Q: What does r²SCAN+rVV10 give for C3H8ClNO4 (space group #14)?
A: The calculated E_g^dir is 6.96 eV.

Q: What does HSE give for C4H7N3O5S (space group #9)?
A: The calculated E_g^dir is 4.82 eV and the bandgap calculated with spin–orbit coupling (SOC) is 4.80 eV.

Q: What does r²SCAN give for Rb2U3IrO12 (space group R-3m)?
A: The calculated E_g^dir is 0.30 eV.

Q: What does HSE give for YbPS4 (space group I41/acd)?
A: The calculated E_g^dir is 1.40 eV.